Simulation summary

When Ag2Sc2Ba2S4TeSe (No. 38) is calculated with r2SCAN (remark: doubtful: the cell and its end members may not have kept one structure), the mixing enthalpy with respect to Cmcm BaScAgS2Se and Cmcm BaScAgS2Te is 7.065 meV per atom.